{"formula": "a-InGaZnO (In:Ga:Zn = 1:3:6)", "case": "Zn atom (bonded to 3 O; to 4 O without the defect; 1.88 Å from the defect) at an O vacancy (charge 0; the missing O was bonded to 4 Zn; nearest metals Zn at 1.6 Å, Zn at 1.8 Å, Zn at 1.9 Å, Zn at 2.6 Å and Ga at 3.5 Å)", "xc": "HSE06 on r2SCAN geometries", "remark": "such values missed their lab check; a learned potential made the glass", "quadrupole coupling C_Q of ⁶⁷Zn [MHz]": -13.2}
{"formula": "a-Ga-Zn-O (cation ratio Ga:Zn = 2:1)", "case": "Zn atom (with a share of the trapped electrons; neighbours O at 1.99, 2.06 and 2.12 Å; nearest metal Zn at 2.38 Å; 4.31 Å from the defect) at interstitial H (charge -1; as a hydroxyl; nearest metals Ga at 2.4 Å, Zn at 2.6 Å, Zn at 2.7 Å, Zn at 3.1 Å and Ga at 3.2 Å)", "xc": "LAK on r2SCAN geometries", "remark": "such values missed their lab check; a learned potential made the glass; metals trap two of the electrons", "quadrupole coupling C_Q of ⁶⁷Zn [MHz]": -14.2, "field-gradient asymmetry η": 0.29}
{"formula": "a-In-Zn-O (cation ratio In:Zn = 1:3)", "case": "Zn atom (bonded to 4 O and 1 H; to 4 O without the defect; 1.73 Å from the defect) at two interstitial H from a split H2 (charge 0; as one H on metal and a hydroxyl; the metals nearest to either H are Zn at 1.6 Å, Zn at 1.7 Å, Zn at 2.5 Å, Zn at 2.5 Å and In at 2.7 Å)", "xc": "LAK on r2SCAN geometries", "remark": "such values missed their lab check; a learned potential made the glass; includes a lasting rearrangement of the glass", "quadrupole coupling C_Q of ⁶⁷Zn [MHz]": -20.2}
{"formula": "a-In-Zn-O (cation ratio In:Zn = 1:2)", "case": "Zn atom (bonded to 4 O; 1.89 Å from the defect) at an O vacancy (charge +2; the missing O was bonded to 2 In and 2 Zn; nearest metals Zn at 1.9 Å, In at 1.9 Å, Zn at 2.0 Å, In at 2.5 Å and Zn at 3.0 Å)", "xc": "r2SCAN", "remark": "such values missed their lab check; a learned potential made the glass", "quadrupole coupling C_Q of ⁶⁷Zn [MHz]": -18.6, "field-gradient asymmetry η": 0.30}